We ran r²SCAN+rVV10 on CaEu<sub>2</sub>Zn in No. 123 and found that its density ρ is 5.08 g/cm3, its ΔE vs. competing phases is 3 meV atom⁻¹, its atomisation energy per atom is 2.32 eV atom⁻¹ and its density of states at the Fermi level is 1.05 per eV per atom. We ran r2SCAN meta-GGA on La2MgCu2 in P4/mbm and found that its density ρ is 5.78 g/cm3, its ΔE vs. competing phases is -8 meV atom⁻¹, its atomisation energy per atom is 3.65 eV atom⁻¹ and its density of states at the Fermi level is 0.92 per eV per atom. When trirutile V<sub>2</sub>WO<sub>6</sub> is calculated with r²SCAN+U, the density ρ is 6.61 g/cm3 and the ΔE vs. competing phases is -35 meV atom⁻¹. As measured, it has a density of 6560 kg/m³. We ran r2SCAN meta-GGA on TcAl2 in Immm and found that its density ρ is 5.89 g/cm3, its ΔE vs. competing phases is 67 meV atom⁻¹, its atomisation energy per atom is 4.94 eV atom⁻¹ and its density of states at the Fermi level is 0.57 per eV per atom. When Al<sub>3</sub>BC<sub>3</sub> in No. 185 is calculated with r2SCAN meta-GGA, the density ρ is 2.67 g/cm3, the ΔE vs. competing phases is -35 meV atom⁻¹ and the atomisation energy per atom is 5.91 eV atom⁻¹. In experiments on Al3BC3 (phase not stated), the density is 2.58 g/cm³ (ceramic). We ran r²SCANh on Y<sub>16</sub>Zn<sub>7</sub>SnS<sub>32</sub> in No. 215 and found that its density ρ is 3.74 g/cm3 and its ΔE vs. competing phases is 62 meV atom⁻¹. We ran r²SCAN+rVV10 on Pt5S4 in P21/c and found that its density ρ is 12.21 g/cm3, its ΔE vs. competing phases is 52 meV atom⁻¹, its atomisation energy per atom is 5.18 eV atom⁻¹ and its density of states at the Fermi level is 0.32 per eV per atom. We ran r2SCAN meta-GGA on Pd6PtIn in C2/m and found that its density ρ is 12.74 g/cm3, its ΔE vs. competing phases is 8 meV atom⁻¹, its atomisation energy per atom is 4.35 eV atom⁻¹ and its density of states at the Fermi level is 0.98 per eV per atom. We ran r2SCAN meta-GGA on Ti<sub>4</sub>TaN<sub>4</sub> in No. 87 and found that its density ρ is 7.44 g/cm3, its atomisation energy per atom is 6.79 eV atom⁻¹ and its density of states at the Fermi level is 0.40 per eV per atom. When ordered Mg<sub>0.5</sub>Zn<sub>0.5</sub>SiP<sub>2</sub> in No. 82 is calculated with r²SCAN+rVV10, the density ρ is 2.83 g/cm3, the ΔE vs. competing phases is 17 meV atom⁻¹ and the atomisation energy per atom is 3.85 eV atom⁻¹. We ran r2SCAN meta-GGA on scheelite SrWO4 in I41/a and found that its density ρ is 6.33 g/cm3, its ΔE vs. competing phases is -122 meV atom⁻¹ and its atomisation energy per atom is 6.41 eV atom⁻¹. When it is measured, the density is 6.372 g/cm³ (tetragonal, X-ray). When Ga3SeS3 in I-43m is calculated with r2SCAN meta-GGA, the density ρ is 4.80 g/cm3, the ΔE vs. competing phases is 219 meV atom⁻¹, the atomisation energy per atom is 3.40 eV atom⁻¹ and the density of states at the Fermi level is 0.24 per eV per atom.